Cd₆MnO₈ (Fm3̄m, no. 225); r²SCAN; cell volume per atom 13.2 A^3/atom
ordered Ba₀.₅Sr₀.₅O (R3̄m, no. 166), (101̄7) face; r²SCAN; surface energy per unit area 0.66 J m-2
Mg2NiNb2O8 (C2/c), temperature: 300; HSE; relative weight of the four-phonon channel in the scattering of phonons that carry heat, from HSE06-based Boltzmann transport at room temperature 6.0 %; phonon MFP at 50% of cumulative κ_L at room temperature from the HSE06 Boltzmann transport equation 30.6 nm
BiRuTe (P21/c); strained cells' stresses (r2SCAN+rVV10); longitudinal elastic constant supplied to AMSET 207 GPa
BaCdAsH (P4/nmm, no. 129); r2SCAN+rVV10; enthalpy of formation -0.78 eV atom⁻¹
YIn₂Sn (P4/mmm, no. 123); Meep, on r2SCAN+rVV10; wire-grid polarizer extinction ratio at 193 nm 9.2 dB; wire-grid transmittance T at λ = 193 nm 28 %
Sr₃Ga₂O₆ (I4/mmm, no. 139); r2SCAN, of the electrons alone, at long wavelengths; optical birefringence 0.080; refractive index 1.949
zirconium molybdate (C2/m, no. 12); r2SCAN+rVV10; highest directional κ_L at room temperature (r2SCAN+vdW) 2.6 W/mK
La₆TcCo (P2₁/m, no. 11); r2SCAN+rVV10; enthalpy of formation -0.02 eV atom⁻¹
La₁₀Sn₄O₃ (I4/mmm, no. 139); the bands' velocities (r2SCAN, with PBEsol's spin-orbit correction); plasma frequency (r2SCAN, with any SOC correction) 3.12 eV
Rb2Cd2Si2O7 (P-31m); r2SCAN+rVV10; net spin moment 0.00 μ_B/atom
MgCdSn2P4 (I-4), (110) surface; r²SCAN; surface energy per unit area 0.75 J m-2
ordered Ga₀.₅Al₀.₅N (P3m1, no. 156); a fit to the RPA's screening (on r2SCAN's bands); inverse screening length μ 1.40 Å⁻¹
Sc₅NbN₆ (C2/m, no. 12); HSE; computed E_g 0.00 eV
CaSc₃Ni₈ (R3m, no. 160); r²SCAN; enthalpy of formation -0.38 eV atom⁻¹
Mg₂Zn₃SeS₄ (Cmc2₁, no. 36); r²SCAN; ε_inf 4.82; min ω_opt(Γ) 69 cm⁻¹; maximum zone-center phonon frequency with LO-TO splitting 408 cm⁻¹
YSb₃Te₆ (R3m, no. 160); r2SCAN+rVV10; K_0 32 GPa
Sr₂MgGe₂O₇ (P4̄2₁m, no. 113); HSE; computed minimum direct energy gap 5.58 eV
phosphorus (P6₃/mmc, no. 194); r2SCAN+D4 with the gap of HSE06, with independent particles; 193 nm k value of the film 2.16; 193 nm refractive index (RI) of the film 2.25
KSrNb₂O₆ (P4/mmm, no. 123); r²SCAN; energy relative to the most stable decomposition products -11 meV per atom; DOS at the Fermi level 0.19 per eV per atom
AgZnGaS₃ (Cm, no. 8); r2SCAN+rVV10; maximum acousto-optic figure of merit M_2 for longitudinal waves 5.76 10⁻¹⁵ s³/kg; maximum n⁷p²/(ρv) for Brillouin scattering 257 10⁻⁹ m² s/kg; pressure coefficient of the mean refractive index 0.83 10⁻³ per GPa; maximum stress-optic constant C 32.2 per TPa
LaAuO₂ (P2₁/m, no. 11); r²SCAN; theoretical density 8.03 g/cm³; crystal binding energy relative to isolated atoms 5.63 eV atom⁻¹
Y₆MgNi₂ (Immm, no. 71); G0W0 from r2SCAN; excited-electron lifetime at 2 eV from one-shot GW 3.3 fs; mean free path for inelastic scattering of 2 eV electrons at the G0W0 level 0.5 nm; mean free path for inelastic scattering of 5 eV electrons at the G0W0 level 0.2 nm; G0W0 hole lifetime at 2 eV 4.2 fs; hole IMFP at 2 eV (G0W0) 0.3 nm
wurtzite-stannite Cu₂HgGeS₄; r²SCAN; enthalpy of formation -0.38 eV atom⁻¹
Lu2TeS2 (Immm); AMSET without the carriers' screening of phonons (r2SCAN's bands fitted to HSE06's, with spin-orbit coupling); relative contribution of polar optical phonons to hole scattering in the pure crystal at 600 K 98 %; thermoelectric power factor (PF) anisotropy ratio, best/worst axis, with hole doping optimized for the best axis (AMSET, T = 600 K) 23.2; doping-optimised p-type AMSET power factor along the most favourable axis at 600 K 11.0 μW/(cm K²); σ (p = 10¹⁹ cm⁻³, 600 K, AMSET) 26 S/cm; hole mobility at p = 10¹⁹ cm⁻³ and 600 K (AMSET) 16 cm²/(V s)
Mn5Ga3 (P63/mcm); r²SCAN; computed E_g 0.00 eV
Li₂ZnSiSe₄ (I4̄2m, no. 121); r2SCAN+rVV10; cell volume per atom 22.1 A^3/atom
YRh₄Ge₂ (Pnma, no. 62), (103) face; r²SCAN; surface energy per unit area 1.77 J m-2
Sr₂Ru₃O₈ (C2/m, no. 12), (111) face; r²SCAN; surface energy per unit area 0.92 J m-2
Zn2GaO2N (Cmc21); HSE; computed minimum direct energy gap 2.61 eV; theoretical density 5.79 g/cm³; energy relative to the most stable decomposition products 19 meV per atom
CdZnGe₂P₄ (I4̄, no. 82), pair: Cd Zn; PET-MAD, in a cluster expansion on structures that the potential relaxed and DFT didn't; antisite concentration at 1000 K from a cluster expansion fitted to a machine-learned potential 50 %; ordering energy from an MLIP-based cluster expansion -2 meV per atom
Lu₄Hf₃O₁₂ (P1̄, no. 2); r²SCAN (remark: with a line 71% as strong at 392 cm⁻¹); dominant Raman peak position (120–400 cm⁻¹ window) 373 cm⁻¹